{"compound": "Ru", "space_group": "Fm-3m", "system": "Ge replacing Ru at the coherent twin interface with (111) twin plane", "method": "RPBE on r2SCAN geometries", "remark": "not checked against measurements; the reference site may not be converged", "segregation energy at the site closest to the fault plane (negative = bound) [eV]": 0.161, "ΔE_seg (most favorable site near the fault, negative = segregation favored) [eV]": -0.028}
{"compound": "Mo", "space_group": "Im-3m", "system": "La on Mo's site at the top of the slip by 1/2[1-11] on (110)", "method": "PBEsol on r2SCAN geometries", "remark": "not checked against measurements; the reference site may not be converged", "segregation energy at the site closest to the fault plane (negative = bound) [eV]": -1.144}
{"compound": "Ti", "space_group": "P6_3/mmc", "system": "Ag solute atom at an Ti lattice site near the I2 SF on (0001)", "method": "r2SCAN", "remark": "not checked against measurements; this method probably overstates the magnetism", "segregation energy at the site closest to the fault plane (negative = bound) [eV]": -0.293}
{"compound": "Cu", "space_group": "Fm-3m", "system": "Li substituting for Cu at an extrinsic stacking fault (ESF) on (111)", "method": "RPBE on r2SCAN geometries", "remark": "not checked against measurements", "segregation energy at the site closest to the fault plane (negative = bound) [eV]": -0.006, "ΔE_seg (most favorable site near the fault, negative = segregation favored) [eV]": -0.012}
{"compound": "Ni-Al compound NiAl", "space_group": "Pm-3m", "system": "vacancy on the Ni sublattice at the (112) antiphase domain boundary, R = 1/2[11-1]", "method": "PBEsol on r2SCAN geometries", "remark": "not checked against measurements", "segregation energy at the site closest to the fault plane (negative = bound) [eV]": 0.256, "ΔE_seg (most favorable site near the fault, negative = segregation favored) [eV]": -0.155}
{"compound": "BN", "space_group": "F-43m", "system": "Be replacing B at the coherent twin interface with (111) twin plane, rotation twin, q = -1", "method": "PBEsol on r2SCAN geometries", "remark": "not checked against measurements", "dopant segregation energy at the site closest to the fault plane, taken from the side of the polar fault with the lower dopant energy, negative values meaning segregation is favored [eV]": -0.045}
{"compound": "Sb in place of one Nb atom 1.2 Å below the Si-terminated NbSi2(10-12) surface", "system": "Sb relaxes off the site", "method": "r2SCAN+rVV10 on rescaled rev-vdW-DF2 geometries", "remark": "the same calculation in rev-vdW-DF2 missed its lab check on pure metals; reference state: metastable, as a structure with a displaced host atom lies lower", "segregation energy E_seg with respect to the same type of site at a depth of 4.1 Å (negative if this site is favoured) [eV]": -3.35}
{"compound": "InN (indium nitride)", "space_group": "P6_3mc", "system": "sodium interstitial at the I_1 intrinsic stacking fault on the (0001) plane, charge state +1", "method": "PBEsol on r2SCAN geometries", "remark": "not checked against measurements", "minimum segregation energy over sites in the planar fault, for the side of the polar fault on which the defect has the lower energy, negative if bound to the fault [eV]": 0.286, "dopant segregation energy at the most favorable site near the fault, taken from the side of the polar fault with the lower dopant energy, negative values meaning segregation is favored [eV]": 0.002}
{"compound": "MoSi2 (molybdenum silicide)", "space_group": "I4/mmm", "system": "Ge_Mo at the (110) stacking fault, R = 1/4[1-11]", "method": "PBEsol on r2SCAN geometries", "remark": "not checked against measurements", "segregation energy at the site closest to the fault plane (negative = bound) [eV]": -0.147, "ΔE_seg (most favorable site near the fault, negative = segregation favored) [eV]": -0.281}
{"compound": "CSi", "space_group": "P6_3mc", "system": "substitutional V on the Si site at the (4,2) single Shockley stacking fault on the (0001) plane, polytype 6H, Zhdanov numbers along the outward normal of the Si face, net charge +1", "method": "r2SCAN", "remark": "not checked against measurements", "dopant segregation energy at the site closest to the fault plane, taken from the side of the polar fault with the lower dopant energy, negative values meaning segregation is favored [eV]": 0.034, "dopant segregation energy at the most favorable site near the fault, taken from the side of the polar fault with the lower dopant energy, negative values meaning segregation is favored [eV]": 0.011}
{"compound": "Zr", "space_group": "P63/mmc", "system": "Al on Zr's site at the I2 stacking fault on (0001)", "method": "RPBE on r2SCAN geometries", "remark": "not checked against measurements", "segregation energy at the site closest to the fault plane (negative = bound) [eV]": -0.193}
{"compound": "GaAs (gallium arsenide)", "space_group": "F-43m", "system": "substitutional Bi on the As sublattice at an anti-phase boundary on (110), with an in-plane translation away from the ideal structure, q = 0", "method": "HSE06 on r2SCAN geometries (VASP)", "remark": "not checked against measurements; the reference site may not be converged", "segregation energy at the site closest to the fault plane (negative = bound) [eV]": -0.272}
{"compound": "ZnO (zinc oxide)", "space_group": "P6_3mc", "system": "P_O at the PSF on the (11-20) plane, shift vector 1/2[1-101], supercell charge -1", "method": "PBEsol on r2SCAN geometries", "remark": "not checked against measurements", "segregation energy at the site closest to the fault plane (negative = bound) [eV]": -0.234}
{"compound": "Ge", "space_group": "Fd-3m", "system": "B substituting for Ge at an extrinsic stacking fault (ESF) on (111), q = 0, impurity together with the carrier it contributes, as at high dopant concentration", "method": "r2SCAN (VASP)", "remark": "not checked against measurements", "segregation energy at the site closest to the fault plane (negative = bound) [eV]": 0.003}
{"compound": "TiN (titanium nitride)", "space_group": "Fm-3m", "system": "fluorine on a nitrogen site at a coherent twin boundary on (111) passing through the cation plane", "method": "r2SCAN", "remark": "not checked against measurements; the reference site may not be converged", "segregation energy at the site closest to the fault plane (negative = bound) [eV]": -0.053, "change in fault energy per 1% of sites, estimated for a dilute random solid solution [mJ/m²]": 1.0}
{"compound": "InAs (indium arsenide)", "space_group": "F-43m", "system": "substitutional Ga on the In sublattice at an anti-phase boundary on (110), with an in-plane translation away from the ideal structure, q = 0", "method": "r2SCAN", "remark": "not checked against measurements; the reference site may not be converged", "segregation energy at the site closest to the fault plane (negative = bound) [eV]": -0.065}
{"compound": "TiSi2 (titanium silicide)", "space_group": "Fddd", "system": "Mn_Ti at the (001) stacking fault, R = 1/4[110], b < a < c setting", "method": "PBEsol on r2SCAN geometries", "remark": "not checked against measurements; this method finds another magnetic state", "segregation energy at the site closest to the fault plane (negative = bound) [eV]": -0.051, "ΔE_seg (most favorable site near the fault, negative = segregation favored) [eV]": -0.085}
{"compound": "W", "space_group": "Im-3m", "system": "W-site Pb at the energy barrier top for 1/2[11-1] shear on (112)", "method": "RPBE on r2SCAN geometries", "remark": "not checked against measurements", "segregation energy at the site closest to the fault plane (negative = bound) [eV]": -1.409}
{"compound": "CdTe (cadmium telluride)", "space_group": "F-43m", "system": "substitutional Mn on the Cd site at the (111) intrinsic stacking fault, charge state 0", "method": "r2SCAN", "remark": "not checked against measurements", "segregation energy at the site closest to the fault plane (negative = bound) [eV]": 0.000, "change in fault energy per 1% of sites, estimated for a dilute random solid solution [mJ/m²]": 0.0}
{"compound": "GaSb (gallium antimonide)", "space_group": "F-43m", "system": "substitutional Mg on the Ga site at the (111) intrinsic stacking fault, charge state -1", "method": "PBEsol on r2SCAN geometries", "remark": "not checked against measurements", "dopant segregation energy at the site closest to the fault plane, taken from the side of the polar fault with the lower dopant energy, negative values meaning segregation is favored [eV]": -0.025}
{"compound": "AlP (aluminum phosphide)", "space_group": "F-43m", "system": "substitutional Sn on the P site at the (111) intrinsic stacking fault, charge state -1", "method": "r2SCAN (VASP)", "remark": "not checked against measurements; uncertain by about 0.005 eV from the potential step across the fault", "dopant segregation energy at the site closest to the fault plane, taken from the side of the polar fault with the lower dopant energy, negative values meaning segregation is favored [eV]": -0.016, "dopant segregation energy at the most favorable site near the fault, taken from the side of the polar fault with the lower dopant energy, negative values meaning segregation is favored [eV]": -0.017}
{"compound": "Al", "space_group": "Fm-3m", "system": "Cr replacing Al at the coherent twin interface with (111) twin plane", "method": "PBEsol on r2SCAN geometries", "remark": "not checked against measurements; the reference site may not be converged; this method finds another magnetic state", "segregation energy at the site closest to the fault plane (negative = bound) [eV]": 0.031, "ΔE_seg (most favorable site near the fault, negative = segregation favored) [eV]": 0.027}
{"compound": "ZnTe (zinc telluride)", "space_group": "F-43m", "system": "Li replacing Zn at the coherent twin interface with (111) twin plane, rotation twin, q = -1", "method": "r2SCAN", "remark": "not checked against measurements", "dopant segregation energy at the site closest to the fault plane, taken from the side of the polar fault with the lower dopant energy, negative values meaning segregation is favored [eV]": -0.001}
{"compound": "WSi2 (tungsten silicide)", "space_group": "I4/mmm", "system": "C_Si at the (110) stacking fault, R = 1/4[1-11]", "method": "r2SCAN", "remark": "not checked against measurements; a lower structure may be missing", "segregation energy at the site closest to the fault plane (negative = bound) [eV]": -0.016, "ΔE_seg (most favorable site near the fault, negative = segregation favored) [eV]": -0.104}